Calculated properties

| Crystal | Space group | System | Functional | Remark | Result |
|---|---|---|---|---|---|
| gaseous Hf(OSiH2OSiH2OSiH2(cyclo[CHCHCHCHCH]))(CH3)2Cp | - | - | ωB97X-D3(BJ) | - | μ 1.69 D |
| gas-phase ion-pair formation e⁻ + RhCp(C2Me2) → RhCp⁻ + MeC≡CMe⁺ + e⁻ | - | C2Me2: 2-butyne | ωB97M-V//ωB97X-D3(BJ) | not checked against measurements; the double hybrid and the other functionals disagree | thermochemical threshold at 0 K 11.01 eV |
| a-SiOₓ with x = 1.75 and one extra Al atom | - | net charge +3, Fermi energy at midgap, cell average over ground-state sites | HSE06 on r²SCAN geometries | not checked against measurements; the glass is a bond-switching model | solution energy (atomic Al reference) 2.48 eV |
| α-cristobalite SiO2 (101) with silanol number αOH = 4.9 nm⁻² (single silanols) | - | surface O atom (bonded to Si, and to Si of the adsorbate; level with the adsorbate-free surface's top heavy atom) beside the adsorbed product of the step O-H* + SiMe2(NMe2)2 → O-SiMe(NMe2)2* + CH4, surface coverage 0.61 nm⁻² | PBEsol ΔSCF on r²SCAN+rVV10 geometries | its lab check passed, but had no case like this; the product may have lower forms | O 1s XPS binding energy referred to the vacuum level of the surface before adsorption and calibrated to a single measured peak 537.62 eV; O 1s binding energy shift relative to the substrate peak -0.32 eV |
| a free-standing (110) film of 3 cation layers cut from zinc blende (F-43m) ZnO | - | indexed on a 4.5 × 4.5 × 4.5 Å cell, bare | PBEsol on r²SCAN+rVV10 geometries | not checked against measurements | specific surface energy (mean of both faces) 1.08 J m-2; energy above the bulk wurtzite phase (P63mc) 670.1 meV per cation; energy of the crystal that it was cut from relative to the bulk wurtzite (P63mc) phase 13.9 meV per cation; magnitude of the vacuum potential step across the slab 0.00 eV |
| single gas-phase pair of neutral Y and Mo atoms | - | lowest electronic state found, relative to the separated-atom limit | scalar-relativistic LDA | not checked against measurements | potential energy of interaction with the atoms 2.2 Å apart -3.261 eV |
| Sn adatom on substrate-free graphene with a V2 (divacancy) defect | - | at the highest point of the minimum-energy path through the sheet | r²SCAN+rVV10 | the highest hop lies on one face, not in the crossing | vertical distance from the sheet midplane 1.84 Å; Sn Bader charge 1.02 e; Hirshfeld magnetic moment of Sn 0.00 Bohr magnetons; total spin magnetic moment 0 Bohr magnetons; nearest-neighbor Sn–C distance 2.38 Å; energy required to deform the sheet 0.95 eV |
| C impurity at the Σ9 (114)[1-10] symmetric tilt grain boundary in body-centered cubic Mo | - | solute coverage of one atom per 0.84 nm² | DFT (PBEsol) | only its sign in r2SCAN was checked against measurements | effect of solute on work of separation, per solute atom, Rice-Wang (positive = cohesion-enhancing, negative = embrittling), ground-state solute site on either fracture surface 0.46 eV |
| 180° ferroelectric domain wall lying in the (11-20) plane of wurtzite Al0.917La0.083N | - | (11-20) armchair IDB, one 240-site random-alloy cell | r²SCAN+rVV10 | not checked against measurements | areal energy density of the domain wall 233 mJ/m²; average activation energy per unit wall area for moving a flat domain wall by one step 276 mJ/m² |
| silicon | #227 | glide on (111) with slip vector 1/2[1-10], cut through the narrowly spaced double layer, i.e. the glide set | PBEsol on r²SCAN geometries | not checked against measurements | unstable SFE with out-of-plane relaxation only 4293 mJ/m² |
| sinoite (disilicon dinitride oxide) | - | F-vacancy pair (F_O–V_N), charge -1, spin 1/2, about C1 symmetry, nucleus: Si with 1 F at 1.68 Å, 2 N at 1.82 Å and 1 Si at 2.51 Å, with the most spin | DD-PBE0 on HSE06 geometries | the isotropic part lacks core polarization | isotropic ²⁹Si hyperfine parameter A_iso -258 MHz; axial component b of the ²⁹Si hyperfine tensor (A∥ = a + 2b) -29.7 MHz |
| gallium nitride | #186 | 90° Shockley partial dislocation on the basal plane, Burgers vector b = 1/3⟨1-100⟩, dislocation line ∥ ⟨11-20⟩, glide plane (0001), most stable core found, periodic dipole array, core–core distance 15 Å | dielectric-dependent r²SCAN hybrid on r²SCAN geometries | not checked against measurements; a split core, whose energy depends on the cell | total energy per unit length of dislocation line, E_core + Eel + ESF, Ga/N core average 1.305 eV/Å |
| surface-bound NH2 on the mixed Ni/Si-terminated (111) plane of NiSi | - | in-plane cell area 1.16 nm² | RPBE//rev-vdW-DF2 | not checked against measurements | mean formation energy per adsorbate at 0.9 per nm², against NH3(g) and H2(g) -0.68 eV; mean formation energy per adsorbate at 3.5 per nm², against NH3(g) and H2(g) -0.60 eV; mean formation energy per adsorbate at 5.2 per nm², against NH3(g) and H2(g) -0.51 eV; mean formation energy per adsorbate at 6.9 per nm², against NH3(g) and H2(g) -0.30 eV; mean formation energy per adsorbate at 8.6 per nm², against NH3(g) and H2(g) -0.17 eV; mean formation energy per adsorbate at 10.4 per nm², against NH3(g) and H2(g) -0.07 eV |
| GaN (hexagonal, P63mc) with 6.25% Mg occupancy on the Ga site (2.7×10²¹ cm⁻³) | - | neutral dopants in a periodic supercell, undoped r2SCAN lattice parameters, without SOC | LAK on r²SCAN geometries | not checked against measurements; the mass is rough, as the band is strongly mixed | zone-folding-corrected Fermi velocity ratio vF(doped)/vF(undoped band) 0.80 |
| gaseous ZrF4(CO)⁺ | - | doublet, in loosely held pieces, cation of: carbonyltetrafluorozirconium | ωB97X-D3(BJ) | DFT may falsely share the charge between the ion's pieces | shortest Zr–F interatomic distance 1.857 Å; Zr–C separation 3.634 Å |
| indium phosphide | #216 | Sb substituting for In at an intrinsic stacking fault (ISF) on (111), charge state 0 | HSE06 on r²SCAN geometries (VASP) | not checked against measurements | segregation energy at the site closest to the fault plane (negative = bound) -0.097 eV |